Computed values

1. α-cristobalite SiO2(101) with 4.9 single silanols per nm², band of the Si-O stretch of OH bonded to Si (the lower in wavenumber of 2 such; one mode per cell) at the reacting site after the step O-SiH2I* + H2O → O-SiH2(OH)* + HI (earlier: SiH2I2 binds at O-H and loses I as HI), 1.6 nm² cell: r2SCAN+rVV10 (remark: such values missed their lab check in r2SCAN+rVV10; the product may have lower forms) harmonic frequency 871 1/cm
2. otherwise hydrogen-terminated Si(110) surface, band of the bend of SiH bonded to Ge and two Si (2 modes per cell) at the reacting site after the step Cl* + H* → HCl(g) (at two bonded surface atoms (Ge-Cl and Ge-H)), 1.3 nm² surface cell: rev-vdW-DF2 (remark: the product may have lower forms) intensity-weighted band center in the harmonic approximation 590 1/cm
3. gaseous MnO3⁺, triplet, rearranged, cation of: manganese trioxide: ωB97X-D3(BJ) harmonic wave number ν̃ of vibration 1 of 6 in order of increasing energy 103 1/cm, harmonic wave number ν̃ of vibration 2 of 6 in order of increasing energy 163 1/cm, harmonic wave number ν̃ of vibration 3 of 6 in order of increasing energy 253 1/cm, harmonic wave number ν̃ of vibration 4 of 6 in order of increasing energy 427 1/cm, harmonic wave number ν̃ of vibration 5 of 6 in order of increasing energy 878 1/cm, harmonic wave number ν̃ of vibration 6 of 6 in order of increasing energy 1400 1/cm
4. hydroxylated bixbyite In2O3(111), with 3.4 bridging OH per nm², band of the bend of OH bonded to three In (the higher in wavenumber of 2 such; one mode per cell) at the reacting site after the step O-H* + MoO2Cl2 → O-MoO2Cl* + HCl, 1.8 nm² cell: GGA-PBEsol (remark: such values missed their lab check in r2SCAN+rVV10; noisy force constants; the product may have lower forms) harmonic frequency 664 1/cm
5. zinc oxide (ZnO), H_i–Cu_Zn, charge 0, Cs symmetry, local vibrational mode: the highest of 4, mainly a stretch of O-H: RPBE at r2SCAN's lattice harmonic vibrational frequency 3237 1/cm
6. aluminum nitride (AlN), point defect H_i, charge +1, C3v symmetry, local vibrational mode: the only one, mainly a stretch of N-H: HSE06 at r2SCAN's lattice harmonic vibrational frequency 3638 1/cm
7. germanium (Ge), point defect B_Ge, at the measured lattice, charge -1, Td symmetry, local vibrational mode: the only one, 3-fold degenerate: r²SCAN harmonic vibrational frequency 533 1/cm, harmonic mode frequency ω (64-site supercell, Brillouin zone sampled at one point) 548 1/cm, harmonic LVM frequency for ¹⁰B instead of ¹¹B at the defect B site 557 1/cm
8. β-silicon nitride, Si_N–Hf_Si, charge +4, Cs symmetry, local vibrational mode: the 2nd highest of 4 found about its light atoms, mostly of atoms other than the defect's Si, in a phonon gap: RPBE at r2SCAN's lattice (remark: its lab check passed, but had no case like this; further local modes may be missing) harmonic vibrational frequency 799 1/cm
9. 4H-silicon carbide (space group No. 186), H_i–B_C, 4H polytype, charge 0, Cs symmetry, local vibrational mode: the highest of 2, mainly a stretch of B-H: PBEsol at r2SCAN's lattice harmonic vibrational frequency 2433 1/cm
10. gaseous SFCl⁺, doublet, cation of: chlorofluorosulfur: ωB97X-D3(BJ) harmonic wave number ν̃ of vibration 1 of 3 in order of increasing energy 327 1/cm, harmonic wave number ν̃ of vibration 2 of 3 in order of increasing energy 681 1/cm, harmonic wave number ν̃ of vibration 3 of 3 in order of increasing energy 957 1/cm
11. hydroxylated α-Al2O3(0001), with 15.3 bridging OH per nm², band of the O-H stretch of hydrogen-bonded OH bonded to two Al (the highest in wavenumber of 4 such; one mode per cell) at the reacting site before the step O-H* + O-MoF5* → (O)2MoF4* + HF (earlier: MoF6 binds at O-H and loses F as HF), 1.4 nm² cell: r2SCAN+rVV10 (remark: such values missed their lab check in r2SCAN+rVV10) harmonic frequency 3826 1/cm, vibrational wavenumber in the harmonic approximation with hydrogen exchanged for deuterium 2787 1/cm
12. gaseous SnH3⁺, singlet, cation of: tin trihydride: ωB97X-D3(BJ) harmonic wave number ν̃ of vibration 1 of 6 in order of increasing energy 689 1/cm, harmonic wave number ν̃ of vibration 2 of 6 in order of increasing energy 698 1/cm, harmonic wave number ν̃ of vibration 3 of 6 in order of increasing energy 698 1/cm, harmonic wave number ν̃ of vibration 4 of 6 in order of increasing energy 2067 1/cm, harmonic wave number ν̃ of vibration 5 of 6 in order of increasing energy 2103 1/cm, harmonic wave number ν̃ of vibration 6 of 6 in order of increasing energy 2103 1/cm
13. baddeleyite-type hafnium oxide, point defect B_i, charge +3, C1 symmetry, local vibrational mode: the 3rd highest of 3, mostly of atoms other than the defect's B: RPBE at r2SCAN's lattice (remark: its lab check passed, but had no case like this; the structure may be metastable in r2SCAN; may lie within the host's longitudinal optical band) harmonic vibrational frequency 846 1/cm
14. ordered Hf0.5Zr0.5O2 (space group No. 7), N_O–Ga_Hf, polar orthorhombic phase, Hf and Zr in alternate (001) planes, charge +2, at a 4-fold site of O, C1 symmetry, local vibrational mode: the only one: PBEsol at r2SCAN's lattice (remark: its lab check passed, but had no case like this) harmonic vibrational frequency 940 1/cm
15. Si2N2O (space group Cmc21), N on O's site, charge -1, Cs symmetry, local vibrational mode: the 2nd highest of 2, in a phonon gap: r²SCAN (remark: its lab check passed, but had no case like this; may lie within the host's longitudinal optical band) harmonic vibrational frequency 800 1/cm, harmonic wavenumber after ¹⁴N → ¹⁵N isotopic substitution at the defect N atom 796 1/cm
16. gaseous NCl3⁻, doublet, much stretched, anion of: nitrogen trichloride: ωB97X-D3(BJ) harmonic wave number ν̃ of vibration 1 of 6 in order of increasing energy 86 1/cm, harmonic wave number ν̃ of vibration 2 of 6 in order of increasing energy 105 1/cm, harmonic wave number ν̃ of vibration 3 of 6 in order of increasing energy 164 1/cm, harmonic wave number ν̃ of vibration 4 of 6 in order of increasing energy 325 1/cm, harmonic wave number ν̃ of vibration 5 of 6 in order of increasing energy 659 1/cm, harmonic wave number ν̃ of vibration 6 of 6 in order of increasing energy 713 1/cm
17. gaseous BH2⁺, singlet, cation of: boron dihydride: ωB97X-D3(BJ) harmonic wave number ν̃ of vibration 1 of 4 in order of increasing energy 996 1/cm, harmonic wave number ν̃ of vibration 2 of 4 in order of increasing energy 996 1/cm, harmonic wave number ν̃ of vibration 3 of 4 in order of increasing energy 2677 1/cm, harmonic wave number ν̃ of vibration 4 of 4 in order of increasing energy 2963 1/cm
18. IGZO (InGaZnO4) (space group No. 10), O_i–H_i, Ga and Zn ordered in rows, charge -1, C1 but nearly Cs symmetry, local vibrational mode: the 3rd highest of 4 found about its light atoms: HSE06 at r2SCAN's lattice (remark: its lab check passed, but had no case like this; the defect has a further local mode, which wasn't calculated) harmonic vibrational frequency 809 1/cm
19. gaseous BI2, name: boron diiodide: ωB97X-D3(BJ) harmonic wave number ν̃ of vibration 1 of 3 in order of increasing energy 119 1/cm, harmonic wave number ν̃ of vibration 2 of 3 in order of increasing energy 468 1/cm, harmonic wave number ν̃ of vibration 3 of 3 in order of increasing energy 793 1/cm
20. gaseous TiOBr2, name: dibromooxotitanium: ωB97X-D3(BJ) harmonic wave number ν̃ of vibration 1 of 6 in order of increasing energy 52 1/cm, harmonic wave number ν̃ of vibration 2 of 6 in order of increasing energy 80 1/cm, harmonic wave number ν̃ of vibration 3 of 6 in order of increasing energy 192 1/cm, harmonic wave number ν̃ of vibration 4 of 6 in order of increasing energy 278 1/cm, harmonic wave number ν̃ of vibration 5 of 6 in order of increasing energy 448 1/cm, harmonic wave number ν̃ of vibration 6 of 6 in order of increasing energy 1141 1/cm